Simulation summary

Li4TeO5 (P-1), (010)-oriented surface | r2SCAN | surface formation energy: 0.7 J/m2
thallium tantalum sulfide Tl3Ta24S16 (P2) | r2SCAN | net magnetization: 0.0 μ_B/atom
copper tantalum telluride (Fmm2) | r2SCAN+rVV10 | E_form: -0.2 eV atom⁻¹
full-Heusler Co2ZrSn | r2SCAN | E_form: -0.4 eV atom⁻¹
aluminum(III) oxide (C2/c), (001)-oriented surface | r2SCAN | surface formation energy: 1.3 J/m2 [experiment: Al2O3 (phase not stated): mean surface energy = 0.905 J/m² (face)]
ZrCu2Zn intermetallic (Fm-3m), (111)-oriented surface | r2SCAN | surface formation energy: 1.9 J/m2
Al24SnGe4TcO48 (Cm) | HSE06 | theoretical energy gap: 3.0 eV
CsSc16Hf6Te36 (P2/m) | r2SCAN+rVV10 | net magnetization: 0.0 μ_B/atom
RbCuGaAlS4 (C2/c), P replacing S | the study of a defect (r2SCAN, against HSE06's band edges) | defect formation energy at mid-gap under the most favorable growth conditions: 0.65 eV | acceptor-related emission peak energy: 1.24 eV
Fe4GeBAs (P4/mbm) | r2SCAN | bulk modulus B: 112 GPa
LiMgAs (F-43m) | r2SCAN+rVV10 | E_form: -0.9 eV atom⁻¹
PtV5F24 (P-1) | r2SCAN+rVV10 | E_form: -2.8 eV atom⁻¹
gamma-bismuth tungsten oxide, interstitial Cl atom | r2SCAN, against HSE06's band edges | donor ionisation energy (E_C − E_D): 1.88 eV | acceptor ionization energy ΔE_A from the valence band edge: 1.47 eV | deepest defect energy level (above the VBM or below the CBM, whichever is closer): 1.47 eV
LiW3O9F (Cc) | r2SCAN | E_form: -2.4 eV atom⁻¹
LaPd2Ga3 (P6/mmm), (11-20) surface | PBEsol | surface formation energy: 1.2 J/m2
K4MgSi2Se2 (P-42m) | HSE06 | theoretical E_g (direct): 1.92 eV | bandgap calculated with spin–orbit coupling (SOC): 1.15 eV
manganese aluminum telluride Mn2AlTe4 (Fd-3m) | r2SCAN | net magnetization: 1.3 μ_B/atom
scandium chromium vanadium oxide ScCrV2O6 (R3) | HSE06 | net magnetization: 0.0 μ_B/atom
Cd2SiS4 (I-42m) | r2SCAN+rVV10 | net magnetization: 0.0 μ_B/atom
SrPtO3 (P63cm) | r2SCAN | E_form: -1.7 eV atom⁻¹
lutetium zirconium beryllium silicide LuZrBe2Si2 (P-3m1) | r2SCAN | E_form: -0.7 eV atom⁻¹
AlPaBr4Cl4 (I-4) | r2SCAN | net magnetization: 0.0 μ_B/atom
MgNi2O4 (Imma), (001) surface, on: anion | r2SCAN+U | ΔE_H* (anion site): -1.87 eV
Y4Bi4Sn6RuWO28 (P1) | r2SCANh | net magnetization: 0.0 μ_B/atom
Y11Ga20AlO48 (C2) | r2SCANh | net magnetization: 0.0 μ_B/atom
potassium silver vanadium fluoride KAgV2F12 (R-3) | r2SCAN, harmonic | lowest Γ-point optical phonon frequency (r2SCAN, negative if imaginary): 21 1/cm | r2SCAN maximum zone-center phonon frequency without the nonanalytic correction: 670 1/cm | lowest wavenumber of the cell-doubling phonons calculated with r2SCAN (negative if imaginary): -22 1/cm | r2SCAN most negative phonon frequency (0 if no imaginary modes): -22 1/cm | r²SCAN maximum phonon frequency ω_max: 750 1/cm
stannic sulfide (I-42d) | r2SCAN+rVV10 | ρ_calc: 3.75 g/cm3 | E_hull (compound itself excluded from the hull): 108 meV per atom | cohesive energy E_c: 3.62 eV atom⁻¹ [experiment: SnS2 (P-3m1): cohesive energy = 3.49 eV per atom (heats of formation); SnS2 (berndtite (beta), P-3m1): density = 4.46 g/cm³]
Be13C5N2 (Pnma), interstitial H atom | r2SCAN, against HSE06's band edges | donor ionisation energy (E_C − E_D): 0.64 eV | deepest defect energy level (above the VBM or below the CBM, whichever is closer): 0.64 eV | acceptor ionization energy ΔE_A from the valence band edge: 1.57 eV | H⁺ interstitial formation energy at the valence band edge: 1.08 eV
Ac3AsSe3 (R3c), (10-14)-oriented surface | r2SCAN | surface formation energy: 0.8 J/m2
BaLuCuS3 (Cmcm) | r2SCAN | G-modulus: 35 GPa | Young modulus: 89 GPa
lithium mercury cadmium sulfide Li12HgCd5S12 (P-42m) | r2SCAN+rVV10 | net magnetization: 0.0 μ_B/atom
hafnium zirconium nitride HfZr2N4 (Cmcm) | r2SCAN | net magnetization: 0.0 μ_B/atom